Calculations on Mn$_{3}$O$_{7}$ in P$\bar{1}$ with r2SCAN+U yield an energy of formation of -1.38 eV per atom.